Calculated properties

Within DD-PBE0 on HSE06 geometries, Al on Ga's site next to interstitial N in wurtzite GaN [P63mc] (charge 0, spin 1/2, about C1 symmetry, nucleus: Ga with 4 N at 1.91 to 1.96 Å, 4.42 Å from the atom with the most spin) is found to have a ⁶⁹Ga nuclear quadrupole coupling eQV_zz/h of 6.74 MHz and a spin density integrated over the atom's Voronoi cell of 0.002 electrons.